Computed values

rev-vdW-DF2 predicts that cyclo[CCHCHCHCH] adsorbed on Ir(211) precovered with 5.5 O per nm² (1.09 nm² cell) has a minimum adsorbate–surface C–Ir distance of 2.06 Å, a longest C-C bond length in the adsorbate of 1.50 Å and a r(C–H) within the adsorbate of 1.09 Å.